According to r2SCAN, Ni2ZnGa (P4/mmm, No. 123) has a nearest-neighbour Ni–Ga distance of 2.49 Å and a nearest-neighbour Ni–Zn distance of 2.49 Å.